[r2SCAN+rVV10] As₅AuCa₈ [No. 82], Au-197 Moessbauer spectrometry: gold quadrupole splitting Δ = -0.39 mm/s, gold electric field gradient (Vzz) = -3.71 ×10²¹ V/m², Au-site field-gradient asymmetry parameter = 0.00
[r2SCAN+rVV10] Al₂Cu₂SeTe₃ [No. 5]: rms displacement of Cu along the a axis at 298 K = 0.126 Å, RMS atomic displacement (Cu, b axis, 298 K) = 0.128 Å, rms thermal displacement of Cu atoms parallel to c at 298 K = 0.129 Å, rms displacement of Al along the a axis at 298 K = 0.101 Å, RMS atomic displacement (Al, b axis, 298 K) = 0.105 Å, rms thermal displacement of Al atoms parallel to c at 298 K = 0.103 Å
[r2SCAN] Pt₄Rh₇Ru [No. 164]: ruthenium electric field gradient (Vzz) = 0.75 ×10²¹ V/m², Ru NQCC (absolute value) = 8.35 MHz, maximum ruthenium nuclear quadrupole resonance (NQR) frequency = 2.50 MHz
[r2SCAN+U] Mo₈O₂₃ [No. 13]: Mo 4d orbital occupancy per atom = 3.3, centre of gravity of the occupied Mo 4d states with respect to the top of the valence band = -5.78 eV, O 2p orbital occupancy per atom = 4.7, centre of gravity of the occupied O 2p states with respect to the top of the valence band = -4.32 eV
[r2SCAN] Au₂IrSn₆ [No. 71], Au-197 Moessbauer spectrometry: gold quadrupole splitting Δ = -0.08 mm/s
[r2SCAN+U] Zn2VO4 [C2/m]: one-dimensional r.m.s. amplitude of vibration of zinc atoms at 0 K = 0.045 Å, one-dimensional r.m.s. amplitude of vibration of vanadium atoms at 0 K = 0.040 Å, one-dimensional r.m.s. amplitude of vibration of oxygen atoms at 0 K = 0.056 Å
[r2SCAN] rhombohedral perovskite LAO, fluorine–nitrogen defect pair (F_O–N_O): (+5/+4) CTL above the VBM = -0.10 eV, (+1/0) CTL above the VBM = 1.18 eV
[r2SCAN] VPd2Pt9 [P4/mmm]: Curie temperature = 230 K, mean-field transition temperature TMF = 319 K, paramagnetic Curie temperature θp = 319 K, spin wave (SW) bandwidth WSW = 229 meV
[r2SCAN with HSE06 band edges] HfO2 [Pca21], N on O's site, site 4a at 0.13 0.43 0.36, in the growth that favours it most (remark: further charges may be stable): defect formation energy at the valence band maximum (q = +3) = -2.29 eV, defect formation energy at the valence band maximum (q = +2) = -0.93 eV, defect formation energy at the valence band maximum (q = +1) = 0.72 eV, defect formation energy at the valence band maximum (q = 0) = 2.25 eV, defect formation energy at the valence band maximum (q = -1) = 4.55 eV
[r2SCAN with spin–orbit coupling] Bi₂S₆Sr₅Te₂ [No. 164], p-type carriers (remark: The undoped crystal's own electrons and holes change the coefficient by 10 μV/K or more up to 10¹⁸ per cm³ at 600 K and up to 10¹⁹ at 900 K, and the second set's often at heavier doping and lower temperature too. Those values, of which some even have their sign reversed, hang on the gap, and on giving electrons and holes the same relaxation time. r2SCAN usually makes a gap too narrow. HSE06 gives these bands a gap of 0.61 eV): (PF/τ)_max (300 K) = 1.5 ×10¹⁰ W/(m K² s), (PF/τ)_max (600 K) = 2.6 ×10¹⁰ W/(m K² s), (PF/τ)_max (900 K) = 3.7 ×10¹⁰ W/(m K² s)
[r2SCAN] BaAu6Si [R-3m], 197Au Mössbauer spectrum: gold quadrupole splitting Δ = -1.74 mm/s, gold electric field gradient (Vzz) = -15.7 ×10²¹ V/m², Au-site field-gradient asymmetry parameter = 0.54
[r2SCAN] AuNiRhZr [No. 47]: gold electric field gradient (Vzz) = 9.93 ×10²¹ V/m², Au-site field-gradient asymmetry parameter = 0.30
[GW (G0W0 from r2SCAN)] AlCuHg₂S₄ [No. 82]: calculated energy gap = 1.2 eV
[r2SCAN with HSE06 band edges] magnesium orthosilicate (Mg₂SiO₄) [No. 164], nitrogen-for-oxygen substitution (N_O), defect at 2d (1/3, 2/3, 0.73), optimal synthesis conditions for its formation: defect formation energy at the valence band maximum (q = 0) = 2.85 eV, defect formation energy at the valence band maximum (q = -1) = 5.63 eV
[r2SCAN with spin–orbit coupling] Cr₂MnNa₂Se₆ [No. 12]: Mn orbital moment for magnetization along [0.57 0 1] = 0.029 Bohr magnetons, Cr orbital moment for magnetization along [0.57 0 1] = 0.002 Bohr magnetons, Cr orbital moment for magnetization along the b axis = -0.003 Bohr magnetons
[r2SCAN] V2IrSi [Immm]: iridium electric field gradient (Vzz) = 36.4 ×10²¹ V/m², Ir-site field-gradient asymmetry parameter = 0.26